First-principles data

Q: What does HSE06 hybrid DFT give for N_O point defect close to the interface of amorphous HfO₂ on amorphous InGaZn₄O₇ (0.8 Å into the amorphous InGaZn4O7 from interface 2, at a site bonded to 1 Hf + 1 In + 2 Zn) (remark: one site in one model; a metastable level; the glass itself may hold the carrier; this method missed its lab check)?
A: The charge transition level above the a-InGaZn₄O₇ VBM for 0 → -1, at the fixed geometry of the initial charge state is 2.78 eV, the E_rel (q: 0 → -1, after the vertical transition) is 1.25 eV, the charge transition level above the a-InGaZn₄O₇ VBM for -1 → 0, at the fixed geometry of the initial charge state is 0.48 eV, the E_rel (q: -1 → 0, after the vertical transition) is 1.04 eV and the ΔQ between the relaxed geometries of charge states 0 and -1 is 4.5 amu^½ Å.